We ran r2SCAN+rVV10//rev-vdW-DF2 on *(CH₃)₃CNH₂ → *(CH₃)₃CNH + *H over Mo(110) (remark: not checked against measurements) and found that its reaction energy at infinite separation of the adsorbed species is -0.97 eV.
When the decomposition of CN* into C* and N* over Ru(0001) with a pre-existing adlayer of 3.9 CN/nm² (slab cell with a surface area of 1.02 nm²) is calculated with optB88-vdW//rev-vdW-DF2 (remark: not checked against measurements), the reaction energy at infinite separation of the adsorbed species is -0.43 eV.